Computed values

compound & space group & functional & remark & total Fermi surface area, summed over both spins [Å⁻²] & v$_F$ (Fermi-surface average) [×10⁵ m/s] & DOS at E$_F$ [states/(eV atom)] \\
\hline
Ti$_2$PbC & #194 & PBEsol & not checked against measurements & 24.0 & 4.98 & 0.532 \\
SrCu$_2$Ga & #166 & PBEsol & not checked against measurements & 25.4 & 8.32 & 0.475 \\
WC-type molybdenum phosphide & - & LAK & not checked against measurements & 26.3 & 7.13 & 0.357 \\
CaRh$_2$Ge$_2$ & #139 & PBEsol & not checked against measurements & 17.1 & 6.77 & 0.292 \\
NbRh & #51 & r2SCAN & not checked against measurements; the lattice has imaginary phonons at 295 K in one or more functionals & 37.6 & 4.98 & 0.813 \\
TaMoN & #129 & HSE06 & not checked against measurements; the lattice has imaginary phonons at 295 K in one or more functionals & 22.5 & 9.54 & 0.193 \\
MnP-type iridium monosilicide & - & HSE06 & not checked against measurements; the lattice has imaginary phonons at 295 K in one or more functionals & 17.2 & 6.29 & 0.247 \\
LiIrIn$_2$ & #225 & r2SCAN & not checked against measurements & 31.4 & 9.92 & 0.350 \\